Computed values

We ran DFT (PBEsol) on GdDyH6 [P-6m2] (1 + 1 superlattice) and found that its D_calc is 7.158 g/cc, its mean nearest-neighbor separation is 2.067 Å, its lattice constant a is 3.650 Å, its c lattice constant is 6.551 Å, its mean separation ⟨d⟩ between gadolinium and its 11 closest neighbors is 2.266 Å and its mean separation ⟨d⟩ between dysprosium and its 11 closest neighbors is 2.257 Å. We ran r2SCAN meta-GGA on ordered Mo0.5W0.5Pt2Pd2 [P21/m] (2/2 superlattice) and found that its D_calc is 16.39 g/cc, its mean nearest-neighbor separation is 2.717 Å, its lattice constant a is 6.175 Å, its b is 3.885 Å, its c lattice constant is 12.55 Å and its conventional unit cell angle β is 90.70 deg. When AuInGeSe2S2 [C2] (1 + 1 superlattice) is calculated with DFT (PBEsol), the D_calc is 6.084 g/cc, the mean nearest-neighbor separation is 2.357 Å, the lattice constant a is 7.766 Å, the b is 10.80 Å, the c lattice constant is 5.505 Å and the conventional unit cell angle β is 134.2 deg. When the zirconium niobium carbide ZrNbC [P3m1] (1/1 superlattice) is calculated with r2SCAN meta-GGA, the D_calc is 7.022 g/cc, the mean nearest-neighbor separation is 2.238 Å, the lattice constant a is 3.214 Å, the c lattice constant is 5.185 Å, the mean separation ⟨d⟩ between niobium and its 3 closest neighbors is 2.203 Å and the mean separation ⟨d⟩ between zirconium and its 3 closest neighbors is 2.309 Å.